zinc-blende GeSi, point defect Tc_Si, an ordered alloy, charge 0, spin 1/2, about D2d symmetry, nucleus: Ge with 4 Si at 2.40 to 2.41 Å, 6.06 Å from the atom with the most spin, mean of 8 alike; r²SCAN on HSE06 geometries (remark: the isotropic part lacks core polarization); isotropic ⁷³Ge hyperfine constant: 0.35 MHz; ⁷³Ge axial hyperfine parameter b (defined by A∥ = a + 2b): 0.11 MHz
an Al vacancy near the interface of pseudomorphic Al0.25Ga0.75N on GaN(0001), 3.5 Å into the Al0.25Ga0.75N from interface 2, the N face, (000-1), of GaN against Al0.25Ga0.75N, at a site bonded to 4 N; DFT-r2SCAN (remark: one site in one model; the defect moves or rebonds away from this site; the same calculation in HSE06 missed its lab check); (+3/0) charge transition level above the VBM of GaN: 0.09 eV
interstitial H near the interface of Hf0.5Zr0.5O2/SiO2 on Si(001), 1.7 Å into the amorphous SiO2 from interface 2, the first interface of SiO2 with Hf0.5Zr0.5O2, bonded to 1 O at charge +1, bonded to 2 Hf at charge -1; TASK (remark: one site in one model; one charge is only metastable; its depth differs with its charge; the same calculation in HSE06 missed its lab check); 0/-1 CTL with respect to the VBM of Si: -2.38 eV
detachment of the cod ligand from IrO(cod)* on Ir(100), with cod staying adsorbed, cod: 1,5-cyclooctadiene; harmonic transition-state theory on rev-vdW-DF2 (remark: this method missed its lab check on barriers; further bonds break past the saddle); log10 of the rate constant of the forward reaction in s⁻¹ at 200 °C: -11.5; log10 of the rate constant of the forward reaction in s⁻¹ at 300 °C: -7.0; log10 of the rate constant of the forward reaction in s⁻¹ at 400 °C: -3.8; log10 of the backward rate constant in site⁻¹ s⁻¹ at 300 °C and unit coverages: -15.1
elementary step SiH3Cl* → SiH2Cl* + H* on tetragonal WSi2(112) (Si termination) with N(CH3)2 pre-adsorbed at 4.0 per nm², lateral cell area: 1.24 nm²; RPBE//rev-vdW-DF2 (remark: the reactant is unbound in this method, so this means little); activation barrier relative to the adsorbed reactant: 1.30 eV
reaction Zr(C2H5)CpCl2* → Zr(C2H4)CpCl2* + H* on Al-terminated D023-ZrAl3(110); rev-vdW-DF2 (remark: this method puts whole depositions too far uphill; a bond is so stretched that an adsorbate may be little more than its pieces); reaction energy for separately adsorbed reactants and products: -0.03 eV
HfO2 in Pca21, F on O's site next to F on O's site, charge -1, spin 1/2, on the O site with 3 Hf at a mean 2.10 Å and the O site with 4 Hf at a mean 2.18 Å, about C1 symmetry, nucleus: Hf with 6 O at 2.07 to 2.42 Å, with the most spin; DFT-HSE06 (remark: this charge is never the stable one; the electron may be partly the host's own); spin density integrated over the atom's Voronoi cell: 0.203 electrons; PAW-sphere s spin population of the atom: 0.001 electrons; p-orbital spin population in the atom's PAW sphere: 0.002 electrons; integrated d spin density inside the atomic PAW sphere: 0.158 electrons
adsorbed SiCH3 on Si/Ti-terminated Ti5Si3(0001); RPBE//rev-vdW-DF2 (remark: the same calculation in rev-vdW-DF2 missed its lab check; the program warned about an electronic state); ΔE_form with CH4, SiH4 and H2 gases as the energy reference: 0.10 eV
amorphous In2O3 (a-In2O3), O atom (neighbours In at 2.20 Å (which has 6 O), In at 2.21 Å (6 O), In at 2.23 Å (6 O), In at 2.31 Å (6 O)), non-defective cell, melt-quench realization 6, spectrum broadened by 1 eV, photon energies calibrated using the experimental ZnO peak; LAK with a full core hole on r²SCAN geometries (remark: not checked against measurements; a learned potential made the glass); cross section at the 1st of 3 maxima in the O K-edge NEXAFS spectrum: 1.10 Mb; O K-edge absorption cross section at the 2nd of 3 peaks: 0.81 Mb; maximum cross-section of the 3rd of 3 peaks in the O K-edge absorption spectrum: 0.35 Mb
NbSi2 in P6_222, indium diffusion via vacancies, substitutional on the Si site, paired with V_Si; DFT-r2SCAN (remark: not checked against measurements; activation energies built on it missed their lab check); migration energy along [001]: 0.95 eV; upper bound on the migration barrier for three-dimensional diffusion: 1.00 eV; highest transition-state energy among the impurity hops, referenced to the ground-state impurity–vacancy complex: 0.57 eV
m-HfO2(010) between two W(110) contacts (5.6 extra O/nm²), Hf atom (bonded to 6 O at 2.01 to 2.74 Å and 1 W at 3.22 Å; 2.0 Å from the defect's centre; 2.6 Å into the monoclinic HfO2(010) from the electrode's outer plane) at an O vacancy (1.9 Å into the monoclinic HfO2(010) from the electrode's outer plane) in a stack; PBEsol ΔSCF on r²SCAN geometries (remark: atoms' shifts narrowly missed their lab check; one small model of the interface; a final state screened by an electron from the metal, up to 1 eV under the poorly screened one; the frozen core made Hf's shifts 21% too large in test molecules); Hf 4f core-level shift (CLS) referenced to the same atom in the defect-free cell: -0.02 eV; initial-state term of ΔEB(Hf 4f) relative to the same atom in the defect-free model: 0.29 eV; Hf 4f chemical shift due to final-state effects, relative to the same atom in the defect-free system: -0.31 eV
rhombohedral AlLaO3 in R-3c, Cr_i migration, path: the lowest for long-range travel, charge +2; DFT-r2SCAN (remark: not checked against measurements); migration energy ΔEm: 2.04 eV
transformation of surface-bound Ta(CH3O)5(NH) into surface-bound Ta(CH3OH)(CH3O)4N on the nitrogen-terminated (10-11) face of epsilon-TaN; optB88-vdW//rev-vdW-DF2 (remark: this method puts whole depositions too far uphill); reaction energy for separately adsorbed reactants and products: 0.68 eV
Ge:V (Fd-3m, 3.12 at.% substitutional, N_V = 1.4×10²¹ cm⁻³), neutral dopants in a periodic supercell, undoped r2SCAN lattice parameters, without SOC, CBM taken at L; LAK on r²SCAN geometries (remark: not checked against measurements; the mass is rough, as the band is strongly mixed); band velocity at EF normalised to the undoped value after correction for band folding by the dopant array: 0.71
fourth intermediate in the aqueous cleavage of the Si-N bond of Si(NHSiH3)(NH2)2-NHSiH3 (a cluster model of silicon nitride) by water, 3 further explicit waters, in pure water, associative path; at this point: adduct; B3LYP-D4/C-PCM; d(Si–N) for the bond to the leaving group: 1.754 angstrom; Si-O bond length (entering group): 1.608 angstrom; angle between the newly bound group and the leaving group at the reaction center: 117 °
hydroxylated (0001) surface of α-Al2O3 with a bridging OH density of 15.3 nm⁻², C atom (in C9H24N3Zr; bonded to 3 H and C; one of 3 alike) of the adsorbed product of the step O-H* + Zr(NEtMe)4 → O-Zr(NEtMe)3* + HNEtMe, coverage = 0.73/nm2; r²SCAN+rVV10 (remark: the product may have lower forms); shortest C-H bond distance: 1.09 angstrom; distance from C to its farthest bonded H neighbor: 1.10 angstrom; bond length d(C-C): 1.53 angstrom; height above the topmost non-hydrogen atom of the adsorbate-free surface: 3.2 angstrom